First-principles data

We ran r2SCAN on Ba₃Au₂In₄ (C2/m) and found that its unscreened free-carrier plasma energy ħω_p is 2.67 eV, its minimum Drude plasma frequency over polarization directions is 2.02 eV, its energy of the lowest plasmon mode is 10.11 eV, its LSPR quality factor −ε′/ε″ (λ = 633 nm) is 0.13, its solar absorptance of an opaque sample is 45 % and its visible transmittance T_vis at a film thickness of 10 nm is 29 %.
When La₂Ru₂CP₂ (C2/m) is calculated with r2SCAN, the unscreened free-carrier plasma energy ħω_p is 3.19 eV, the minimum Drude plasma frequency over polarization directions is 2.42 eV, the energy of the lowest plasmon mode is 15.92 eV, the solar absorptance of an opaque sample is 50 %, the visible transmittance T_vis at a film thickness of 10 nm is 28 % and the width of the energy range where the principal components of Re ε differ in sign is 0.00 eV.
We ran r2SCAN on Nb₄Ru₅Ir₄ (I4/m) and found that its unscreened free-carrier plasma energy ħω_p is 3.38 eV, its minimum Drude plasma frequency over polarization directions is 2.96 eV, its LSPR quality factor −ε′/ε″ (λ = 633 nm) is 0.00, its solar absorptance of an opaque sample is 34 %, its visible transmittance T_vis at a film thickness of 10 nm is 11 % and its width of the energy range where the principal components of Re ε differ in sign is 0.00 eV.
We ran r2SCAN+rVV10 on Sr₂Pd₃Bi₃ (Immm) and found that its unscreened free-carrier plasma energy ħω_p is 3.39 eV, its minimum Drude plasma frequency over polarization directions is 2.92 eV, its energy of the lowest plasmon mode is 11.92 eV, its solar absorptance of an opaque sample is 51 %, its visible transmittance T_vis at a film thickness of 10 nm is 38 % and its width of the energy range where the principal components of Re ε differ in sign is 0.00 eV.
We ran r2SCAN on La2Ir4AuSb3 (P-4m2) and found that its unscreened free-carrier plasma energy ħω_p is 2.96 eV, its minimum Drude plasma frequency over polarization directions is 2.02 eV, its energy of the lowest plasmon mode is 13.96 eV, its solar absorptance of an opaque sample is 49 %, its visible transmittance T_vis at a film thickness of 10 nm is 26 % and its width of the energy range where the principal components of Re ε differ in sign is 0.00 eV.
We ran r2SCAN on NbAu₈Al₂ (C2/m) and found that its unscreened free-carrier plasma energy ħω_p is 4.44 eV, its minimum Drude plasma frequency over polarization directions is 3.65 eV, its LSPR quality factor −ε′/ε″ (λ = 633 nm) is 0.34, its solar absorptance of an opaque sample is 33 %, its visible transmittance T_vis at a film thickness of 10 nm is 20 % and its width of the energy range where the principal components of Re ε differ in sign is 0.00 eV.
We ran r2SCAN on CaCu4Zn8 (I4/mmm) and found that its unscreened free-carrier plasma energy ħω_p is 5.54 eV, its energy of the lowest plasmon mode is 12.49 eV, its LSPR quality factor −ε′/ε″ (λ = 633 nm) is 1.3, its solar absorptance of an opaque sample is 22 %, its visible transmittance T_vis at a film thickness of 10 nm is 27 % and its width of the energy range where the principal components of Re ε differ in sign is 0.00 eV.
When LaMg₂Al (F4̄3m) is calculated with r2SCAN, the unscreened free-carrier plasma energy ħω_p is 3.44 eV, the energy of the lowest plasmon mode is 12.11 eV, the solar absorptance of an opaque sample is 38 %, the visible transmittance T_vis at a film thickness of 10 nm is 12 % and the average interband ε₂ between 800 and 2500 nm is 38.
We ran r2SCAN on PrNi₉Si₂ (I4₁/amd) and found that its unscreened free-carrier plasma energy ħω_p is 2.85 eV, its minimum Drude plasma frequency over polarization directions is 2.26 eV, its energy of the lowest plasmon mode is 15.71 eV, its LSPR quality factor −ε′/ε″ (λ = 633 nm) is 0.47, its solar absorptance of an opaque sample is 33 % and its visible transmittance T_vis at a film thickness of 10 nm is 21 %.
When Pd₈Pt₂Ga (C2/m) is calculated with r2SCAN, the unscreened free-carrier plasma energy ħω_p is 4.05 eV, the minimum Drude plasma frequency over polarization directions is 3.72 eV, the LSPR quality factor −ε′/ε″ (λ = 633 nm) is 0.86, the solar absorptance of an opaque sample is 26 %, the visible transmittance T_vis at a film thickness of 10 nm is 22 % and the width of the energy range where the principal components of Re ε differ in sign is 0.00 eV.
We ran r2SCAN on Mg₂Ir₃Ge (R3̄m) and found that its unscreened free-carrier plasma energy ħω_p is 3.63 eV, its minimum Drude plasma frequency over polarization directions is 2.98 eV, its energy of the lowest plasmon mode is 19.39 eV, its LSPR quality factor −ε′/ε″ (λ = 633 nm) is 0.08, its solar absorptance of an opaque sample is 38 % and its visible transmittance T_vis at a film thickness of 10 nm is 18 %.
When RuIrB₂ (P6̄m2) is calculated with r2SCAN, the unscreened free-carrier plasma energy ħω_p is 5.69 eV, the minimum Drude plasma frequency over polarization directions is 3.44 eV, the energy of the lowest plasmon mode is 13.37 eV, the solar absorptance of an opaque sample is 48 %, the visible transmittance T_vis at a film thickness of 10 nm is 35 % and the width of the energy range where the principal components of Re ε differ in sign is 0.00 eV.
We ran r2SCAN on Ca2HfZrP4 (P2/m) and found that its unscreened free-carrier plasma energy ħω_p is 1.93 eV, its minimum Drude plasma frequency over polarization directions is 1.68 eV, its energy of the lowest plasmon mode is 17.12 eV, its solar absorptance of an opaque sample is 59 %, its visible transmittance T_vis at a film thickness of 10 nm is 37 % and its width of the energy range where the principal components of Re ε differ in sign is 0.00 eV.
When SrScAg₂ (P4/mmm) is calculated with r2SCAN, the unscreened free-carrier plasma energy ħω_p is 4.55 eV, the minimum Drude plasma frequency over polarization directions is 3.95 eV, the energy of the lowest plasmon mode is 10.38 eV, the LSPR quality factor −ε′/ε″ (λ = 633 nm) is 0.11, the solar absorptance of an opaque sample is 41 % and the visible transmittance T_vis at a film thickness of 10 nm is 41 %.
When Sr₂AgGe (Fm3̄m) is calculated with r2SCAN, the unscreened free-carrier plasma energy ħω_p is 3.70 eV, the energy of the lowest plasmon mode is 7.85 eV, the solar absorptance of an opaque sample is 50 %, the visible transmittance T_vis at a film thickness of 10 nm is 29 % and the average interband ε₂ between 800 and 2500 nm is 14.
When CuZr₄Te₈ (F4̄3m) is calculated with r2SCAN+rVV10, the unscreened free-carrier plasma energy ħω_p is 2.12 eV, the energy of the lowest plasmon mode is 16.71 eV, the solar absorptance of an opaque sample is 62 %, the visible transmittance T_vis at a film thickness of 10 nm is 50 % and the average interband ε₂ between 800 and 2500 nm is 12.
We ran r2SCAN on CuInGa (Pmmm) and found that its unscreened free-carrier plasma energy ħω_p is 6.71 eV, its minimum Drude plasma frequency over polarization directions is 6.34 eV, its energy of the lowest plasmon mode is 13.11 eV, its LSPR quality factor −ε′/ε″ (λ = 633 nm) is 0.48, its solar absorptance of an opaque sample is 27 % and its visible transmittance T_vis at a film thickness of 10 nm is 10 %.
When SrAuGa (Imm2) is calculated with r2SCAN, the unscreened free-carrier plasma energy ħω_p is 3.71 eV, the minimum Drude plasma frequency over polarization directions is 2.19 eV, the energy of the lowest plasmon mode is 11.36 eV, the LSPR quality factor −ε′/ε″ (λ = 633 nm) is 0.07, the solar absorptance of an opaque sample is 43 % and the visible transmittance T_vis at a film thickness of 10 nm is 24 %.
When Sr₂ZnGa₃ (Cm) is calculated with r2SCAN, the unscreened free-carrier plasma energy ħω_p is 3.39 eV, the minimum Drude plasma frequency over polarization directions is 2.92 eV, the energy of the lowest plasmon mode is 12.07 eV, the solar absorptance of an opaque sample is 46 %, the visible transmittance T_vis at a film thickness of 10 nm is 16 % and the width of the energy range where the principal components of Re ε differ in sign is 0.00 eV.
We ran r2SCAN on CaPd₄Ga₂ (P4₂/mnm) and found that its unscreened free-carrier plasma energy ħω_p is 4.69 eV, its minimum Drude plasma frequency over polarization directions is 4.22 eV, its energy of the lowest plasmon mode is 12.70 eV, its LSPR quality factor −ε′/ε″ (λ = 633 nm) is 0.46, its solar absorptance of an opaque sample is 35 % and its visible transmittance T_vis at a film thickness of 10 nm is 28 %.
When Mg4In3Bi2 (P-1) is calculated with r2SCAN+rVV10, the unscreened free-carrier plasma energy ħω_p is 5.47 eV, the minimum Drude plasma frequency over polarization directions is 4.76 eV, the energy of the lowest plasmon mode is 11.85 eV, the LSPR quality factor −ε′/ε″ (λ = 633 nm) is 1.0, the solar absorptance of an opaque sample is 22 % and the visible transmittance T_vis at a film thickness of 10 nm is 16 %.
When VNi₆Ga (P4/mmm) is calculated with r2SCAN, the unscreened free-carrier plasma energy ħω_p is 2.06 eV, the energy of the lowest plasmon mode is 13.24 eV, the LSPR quality factor −ε′/ε″ (λ = 633 nm) is 0.35, the solar absorptance of an opaque sample is 31 %, the visible transmittance T_vis at a film thickness of 10 nm is 12 % and the width of the energy range where the principal components of Re ε differ in sign is 0.00 eV.
We ran r2SCAN on ZrNbN2 (Pbcm) and found that its unscreened free-carrier plasma energy ħω_p is 3.84 eV, its minimum Drude plasma frequency over polarization directions is 1.93 eV, its energy of the lowest plasmon mode is 1.79 eV, its photon-energy span of the clear window above the plasmon is 0.00 eV, its solar absorptance of an opaque sample is 52 % and its visible transmittance T_vis at a film thickness of 10 nm is 35 %.
We ran r2SCAN on Sc₂Hf₃TaN₆ (C2/m) and found that its unscreened free-carrier plasma energy ħω_p is 5.91 eV, its minimum Drude plasma frequency over polarization directions is 4.86 eV, its energy of the lowest plasmon mode is 3.11 eV, its photon-energy span of the clear window above the plasmon is 0.20 eV, its LSPR quality factor −ε′/ε″ (λ = 633 nm) is 4.1 and its solar absorptance of an opaque sample is 18 %.
When Ca₂Cu₃AuGa₄ (P4̄m2) is calculated with r2SCAN, the unscreened free-carrier plasma energy ħω_p is 5.91 eV, the minimum Drude plasma frequency over polarization directions is 4.44 eV, the energy of the lowest plasmon mode is 12.43 eV, the LSPR quality factor −ε′/ε″ (λ = 633 nm) is 1.2, the solar absorptance of an opaque sample is 25 % and the visible transmittance T_vis at a film thickness of 10 nm is 32 %.
We ran r2SCAN on Mg₂Pt₅Ga (Pbam) and found that its unscreened free-carrier plasma energy ħω_p is 3.74 eV, its minimum Drude plasma frequency over polarization directions is 3.52 eV, its energy of the lowest plasmon mode is 17.94 eV, its LSPR quality factor −ε′/ε″ (λ = 633 nm) is 0.26, its solar absorptance of an opaque sample is 36 % and its visible transmittance T_vis at a film thickness of 10 nm is 15 %.
We ran r2SCAN on La₂Pt₃Ga₂ (Cmcm) and found that its unscreened free-carrier plasma energy ħω_p is 3.07 eV, its minimum Drude plasma frequency over polarization directions is 2.43 eV, its energy of the lowest plasmon mode is 13.15 eV, its solar absorptance of an opaque sample is 45 %, its visible transmittance T_vis at a film thickness of 10 nm is 33 % and its width of the energy range where the principal components of Re ε differ in sign is 0.00 eV.
We ran r2SCAN on PdPtAl₂ (P2₁) and found that its unscreened free-carrier plasma energy ħω_p is 3.32 eV, its minimum Drude plasma frequency over polarization directions is 3.11 eV, its energy of the lowest plasmon mode is 19.48 eV, its LSPR quality factor −ε′/ε″ (λ = 633 nm) is 0.10, its solar absorptance of an opaque sample is 46 % and its visible transmittance T_vis at a film thickness of 10 nm is 30 %.
We ran r2SCAN on Sc2Au2Zn15 (R-3m) and found that its unscreened free-carrier plasma energy ħω_p is 4.15 eV, its minimum Drude plasma frequency over polarization directions is 3.90 eV, its energy of the lowest plasmon mode is 12.42 eV, its LSPR quality factor −ε′/ε″ (λ = 633 nm) is 0.06, its solar absorptance of an opaque sample is 35 % and its visible transmittance T_vis at a film thickness of 10 nm is 21 %.
We ran r2SCAN on RhZn₂Al (I4̄m2) and found that its unscreened free-carrier plasma energy ħω_p is 5.22 eV, its minimum Drude plasma frequency over polarization directions is 4.47 eV, its energy of the lowest plasmon mode is 16.06 eV, its solar absorptance of an opaque sample is 47 %, its visible transmittance T_vis at a film thickness of 10 nm is 32 % and its width of the energy range where the principal components of Re ε differ in sign is 0.00 eV.
We ran r2SCAN on LuPt₂Si (Pnma) and found that its unscreened free-carrier plasma energy ħω_p is 3.17 eV, its minimum Drude plasma frequency over polarization directions is 2.51 eV, its energy of the lowest plasmon mode is 15.42 eV, its solar absorptance of an opaque sample is 50 %, its visible transmittance T_vis at a film thickness of 10 nm is 25 % and its width of the energy range where the principal components of Re ε differ in sign is 0.00 eV.
When Nb₆MnIn (Pm3̄) is calculated with r2SCAN, the unscreened free-carrier plasma energy ħω_p is 3.05 eV, the energy of the lowest plasmon mode is 19.08 eV, the LSPR quality factor −ε′/ε″ (λ = 633 nm) is 0.26, the solar absorptance of an opaque sample is 34 %, the visible transmittance T_vis at a film thickness of 10 nm is 16 % and the average interband ε₂ between 800 and 2500 nm is 70.